Calculated properties

According to r2SCAN+rVV10 with HSE06 band edges, Im-3m W(100)/Cmcm CaPtO3(011) (remark: this method failed a lab check: a barrier's change between two metals on one substrate) has an electron Schottky barrier of 1.40 eV and a hole Schottky barrier of 1.71 eV.
At the r2SCAN+rVV10 level, P6_3cm YInO3(10-10) with a Fm-3m TiC(100) overlayer shows a shortest nearest-neighbour distance across the interface of 1.99 Å and an interfacial dipole energy of 0.76 eV.
According to r2SCAN, Zr5Si3 on InAs(001) has an interfacial energy of -0.14 J/m².
According to r2SCAN with HSE06 band edges, the Zr3In–4H-SiC(000-1) interface (remark: this method failed its lab check) has an electron Schottky barrier of 1.64 eV and a hole Schottky barrier of 1.49 eV.
At the a dielectric-dependent hybrid + SOC level, NaNbO3/AgTaO3, coherently strained to (001)-oriented LaAl0.5Sc0.5O3 (remark: this method failed a lab check: barrier for electrons) shows a CBM of AgTaO3 relative to NaNbO3 of 0.553 eV.
According to r2SCAN+rVV10, antimonene monolayer supported on ZrSiTe has an ideal work of separation (unrelaxed) of 0.259 J/m², a vertical distance between the monolayer and the surface of 3.582 Å, a contact work function of 4.890 eV and a vacuum level (VL) shift due to the added sheet of -0.028 eV.
At the r2SCAN level, amorphous B0.7In0.3O1.5 on GaN (remark: a learned potential made the glass) shows a gate dielectric density of 3.433 g/cm³ and a high-frequency dielectric constant of the insulator of 2.627.
At the r2SCAN+rVV10 level, Fm-3m Ir(100) on R-3m MgCN2(01-12) shows a shortest nearest-neighbour distance across the interface of 2.17 Å and an interfacial dipole energy of 1.98 eV.
According to dielectric-dependent PBE0, the amorphous Ge0.5Ti0.5O1.45N0.36/Si insulator-semiconductor interface (remark: a learned potential made the glass; this method failed its lab check) has a theoretical band gap of the dielectric of 4.711 eV.
According to r2SCAN, interfacial aluminum impurity on germanium lattice sites, NiGe(001) on Ge(001) (1.03×10¹⁴ per cm²) (remark: the contact is strongly strained; an idealized interface; this method failed its lab check) has a ΔE_seg (bulk Ge → interface) of -0.80 eV, an energy to transfer the dopant from the NiGe interior to the interface of -0.07 eV and a partition energy in NiGe relative to Ge of -0.73 eV.
At the r2SCAN+rVV10 level, P-4m2 Ga2AsP(100) [zincblende (110)] with a Pm-3m TlCl(110) overlayer shows a W_sep of 0.70 J/m², a shortest nearest-neighbour distance across the interface of 2.42 Å and an interfacial dipole energy of -1.21 eV.
At the r2SCAN+rVV10 level, bilayer SrBi2O4 (remark: this method failed a lab check: normal stiffness) shows a kn of 60.3 GPa/nm.
At the r2SCAN+rVV10 level, the I-42d CuGaSe2(110)/P-4m2 Si3Ge(112) [diamond structure (110)] heterointerface (remark: not checked against measurements) shows a VBM of CuGaSe2 relative to Si3Ge of -0.21 eV and a CBM of CuGaSe2 relative to Si3Ge of -0.09 eV.
At the r2SCAN level, Ga substituting for Ge or Si at the Ti5Si3(0001)/Si0.5Ge0.5(111) interface (1.88×10¹⁴ per cm²) (remark: another sort of site lies lower; the contact is strongly strained; an idealized interface; this method failed its lab check) shows an energy on the Ge site in the first atomic layer of Si0.5Ge0.5 relative to the main interface site of 0.17 eV, an energy change on moving from the main interface site to an interstitial site in the interior of Ti5Si3 of -0.06 eV and an energy for Si-site substitution in the Ti5Si3 interior with respect to the main interfacial site of 0.96 eV.
According to r2SCAN+rVV10 with HSE06 band edges, P6_3/m Nb3Te4(10-10)/R-3c Ba3W2O9(11-20) (remark: this method failed a lab check: a barrier's change between two metals on one substrate) has an electron Schottky barrier of 0.70 eV and a hole Schottky barrier of 4.23 eV.
At the HSE06 + SOC level, Si0.78125Ge0.21875/Si0.9375Ge0.0625, coherently strained to (001)-oriented Si shows a CBM of Si0.9375Ge0.0625 relative to Si0.78125Ge0.21875 of -0.048 eV, a VBM of Si0.78125Ge0.21875 relative to Si0.9375Ge0.0625 of 0.165 eV, a theoretical Eg(Si0.78125Ge0.21875) of 0.956 eV and a theoretical Eg(Si0.9375Ge0.0625) of 1.073 eV.
At the r2SCAN+rVV10 with HSE06 band edges level, Pm-3m NbO(100) on Imma Zn2SnO4(001) [spinel (100)] (remark: this method failed a lab check: a barrier's change between two metals on one substrate) shows an electron Schottky barrier of -0.58 eV and a hole Schottky barrier of 3.39 eV.
According to r2SCAN, the VNi3–O-terminated diamond(111) interface has an interfacial energy of -3.58 J/m².
According to HSE06, the P-4m2 InGaP2(100) [zincblende (110)]/F-43m GaP(110) heterointerface (remark: not checked against measurements) has a VBM of InGaP2 relative to GaP of 0.23 eV and a CBM of InGaP2 relative to GaP of -0.20 eV.
According to r2SCAN+rVV10, Cu(001) on Al2SiO5(001) (andalusite structure) (remark: this method failed a lab check: a work of adhesion's change between two substrates) has a W_sep of 0.89 J/m², an adhesion energy Wad (capped at twice the metal's surface energy) of 0.89 J/m² and a contact angle θ of 124 degrees.
According to HSE06 with r2SCAN's spin-orbit shift, the 2D heterostructure MoS2/ZrS2 has a theoretical Eg(ZrS2) of 1.981 eV and a theoretical Eg(MoS2) of 2.074 eV.
According to r2SCAN+rVV10 with HSE06 band edges, P63mc MoN(11-20) on Pcca BiGaO3(010) (remark: this method failed a lab check: a barrier's change between two metals on one substrate) has an electron Schottky barrier of 0.54 eV and a hole Schottky barrier of 2.40 eV.
According to r2SCAN+rVV10 with HSE06 band edges, P4/nmm HfSiS(001)/Fm-3m HfO2(110) (remark: this method failed a lab check: a barrier's change between two metals on one substrate) has an electron Schottky barrier of 3.39 eV and a hole Schottky barrier of 2.04 eV.
At the r2SCAN+rVV10 level, Fm-3m ZrB12(100) on C2/c BiVO4(010) shows a shortest nearest-neighbour distance across the interface of 1.45 Å and an interfacial dipole energy of -0.31 eV.
At the r2SCAN with HSE06 band edges level, IrNi on amorphous HfO2 (remark: a learned potential made the glass; doubtful) shows a hole Schottky barrier of 3.295 eV.
According to r2SCAN, a largely disordered IrZr electrode on amorphous ZrO2, with 2 interfacial O atoms per nm² (remark: a learned potential made the glass; this method failed its lab check) has a WF_eff of 3.619 eV.
According to r2SCAN+rVV10, Pm-3m TiIr3(100) on I4/mmm ZrH2(101) has a W_sep of 4.35 J/m², a shortest nearest-neighbour distance across the interface of 1.79 Å and a Φ(TiIr3) − Φ(ZrH2) of 1.38 eV.
According to r2SCAN+rVV10 with HSE06 band edges, NiAl(110) on Li2O(111) (antifluorite structure) has an electron Schottky barrier of 5.37 eV.
At the r2SCAN with hybrid band edges level, amorphous Al0.7B0.3O1.5 on 4H-SiC (remark: a learned potential made the glass; this method failed a lab check: barrier for electrons) shows a CBM of Al0.7B0.3O1.5 relative to 4H-SiC of 1.66 eV.
At the r2SCAN+rVV10 with HSE06 band edges level, the P4/nmm LaOF(100)/C2/m Ga2O3(100) heterointerface shows a VBM of LaOF relative to Ga2O3 of 0.55 eV and a CBM of LaOF relative to Ga2O3 of 2.77 eV.
At the r2SCAN+rVV10 with HSE06 band edges level, P4/nmm BiOF(001) on F-43m TmNiSb(110) (remark: 4f levels left out) shows a VBM of BiOF relative to TmNiSb of -3.03 eV.
At the r2SCAN+rVV10 level, R-3m Ti5Al2C3(0001) on P42/mnm IrO2(101) shows a W_sep of 6.13 J/m², a shortest nearest-neighbour distance across the interface of 1.92 Å and a Φ(Ti5Al2C3) − Φ(IrO2) of -0.57 eV.